First-principles data

ZrGeO3 (R-3), (0001) surface
functional: r²SCAN+rVV10
E_vac − E_VBM: 5.87 eV

cubic magnesium hexafluorozirconate
functional: DFT-HSE06
calculated E_gap: 9.15 eV

Rh1 W31 (Fm-3m)
functional: DFT-r2SCAN
atomic volume: 15.8 Å³ per atom

As1 Ge3 P2 (C2/m)
functional: r²SCAN+rVV10
B_0: 34 GPa

C12 Rh5 Y8(2 0 1) (C2/m)
functional: DFT-r2SCAN
remark: on the Y side of (201), next to Y
kinetic barrier to dissociation of surface-bound H2 with the r2SCAN meta-GGA: 0.04 eV
E_ads(dissociated H2, adjacent fragments, r2SCAN): -1.33 eV
r2SCAN transition-state energy for H2 dissociation: -0.21 eV

Sc1 Sn1 Te3 (P21/m)
functional: r²SCAN+rVV10
formation energy per atom: -0.79 eV per atom

Ca6Pb5 (Immm)
functional: r²SCAN+rVV10
particle elongation (Gibbs–Wulff construction): 1.03
equilibrium morphology flatness: 1.029
fraction of the Wulff shape covered by the predominant {hkl} family: 35 %
weighted surface energy of the Wulff shape: 0.67 J m⁻²
formation energy of a 5-nanometer particle: -0.463 eV per atom
ECS sphericity: 0.95

rock-salt MgS (Fm-3m)
functional: a fit to the RPA's screening (on r²SCAN's bands)
screening wave vector: 1.28 Å⁻¹

Ca7 Cr1 Cu16 S16 (C2/m)
functional: r²SCANh
net magnetization: 0.10 μB per atom

tungsten pentoxide(1 5 0) (Cmmm)
functional: DFT-r2SCAN
remark: perhaps lowered by a distortion
surface energy γ: 0.94 J m⁻²

wollastonite (calcium metasilicate) (P-1)
functional: DFT-HSE06
calculated minimum direct energy gap: 6.81 eV
density ρ: 2.89 g/cm³
energy relative to competing phases: -26 meV atom⁻¹
expt.: density = 2.92 g/cm³ (wollastonite (triclinic), 293 K)

Fe3 Si2 Tm1 (P6/mmm)
functional: DFT-r2SCAN
shear modulus: 96 GPa
elastic modulus (E): 236 GPa

α-selenium dioxide
functional: r²SCAN+rVV10
net magnetization: 0.00 μB per atom

Mg7 Ni1 O8 (Fm-3m)
functional: DFT-r2SCAN
net magnetization: 0.00 μB per atom

Al1 Fe3 Y2 (R-3m)
functional: DFT-r2SCAN
B_0: 85 GPa

wurtz-stannite Cu2CdSiSe4
functional: DFT-r2SCAN
high-frequency dielectric constant ε_∞ (r2SCAN): 8.15

ZrCuCd (Cmcm), (111) surface
functional: DFT-r2SCAN
surface energy γ: 1.34 J m⁻²

Mg2 O3 Sc1 (Immm)
functional: DFT-r2SCAN
atomic volume: 10.1 Å³ per atom

Cu3 Se2 Tl1 (C2/m)
functional: DFT-r2SCAN
atomic volume: 19.7 Å³ per atom

ZrVO4 (P2/c)
functional: r²SCAN+U
formation energy per atom: -3.15 eV per atom

Co1 Ga1 Hf1 (P-62m)
functional: DFT-r2SCAN
√⟨v_F²⟩: 2.60 10⁵ m/s
plasma frequency along the a axis: 2.20 eV
ω_p (E ∥ b): 2.20 eV
plasma frequency ω_p along c: 3.26 eV

MnFeGa (P4/mmm)
functional: DFT-r2SCAN
net magnetization: 1.85 μB per atom

β-Ga2O3 (C2/m), Mn on Ga's site
functional: r²SCAN, against HSE06's band edges
position of the defect's donor level below E_CBM: 1.49 eV
acceptor level above the VBM: 3.68 eV
min(E_T − E_V, E_C − E_T) for the deepest defect level: 1.49 eV
photon energy ħω_max at the maximum of the defect emission band: 1.63 eV
classical energy barrier to non-radiative capture at the defect: 0.62 eV

Ru1 Sc1 Y2(0 3 1) (Pnma)
functional: DFT-r2SCAN
WF: 3.21 eV